First-principles data

Q: What does HSE06 give for cubic ZnIn2S4 [Fd-3m]?
A: The computed min. direct gap is 2.48 eV and the computed band gap with SOC is 2.36 eV.
Measurements on it find a band gap of 2.4 eV (spinel, 80 K, photoluminescence and resonant Raman). Measurements on ZnIn2S4 (hexagonal, P63mc) find an optical gap of 2.44 eV (powder, hydrothermal flower-like particles about 1 um across, approximate value, UV-vis diffuse reflectance).

Task: estimate the HSE06 result for Ba2PrOsO6 [Fm-3m, No. 225] (remark: 4f levels left out).
Answer: computed min. direct gap 2.13 eV

Q: What does HSE06 give for C7H7N5O3 [P-1, No. 2]?
A: The computed min. direct gap is 4.07 eV and the computed band gap with SOC is 4.07 eV.

Q: What does HSE06 give for IrGeAs [P21/c, No. 14]?
A: The computed min. direct gap is 0.65 eV, the computed band gap with SOC is 0.32 eV and the computed Eg^dir (with SOC) is 0.72 eV.